Task: estimate the DD-PBE0 on HSE06 geometries result for As on N's site next to Zn on Ga's site in wurtzite GaN in P63mc (charge 0, spin 1/2, about Cs symmetry, nucleus: Ga with 4 N at 1.93 to 1.95 Å, 5.0 Å from the atom with the most spin, mean of 2 alike) (remark: the isotropic part lacks core polarization).
Answer: isotropic hf interaction constant a of ⁶⁹Ga 11.0 MHz and ⁶⁹Ga anisotropic hyperfine parameter b (A∥ = a + 2b) 2.09 MHz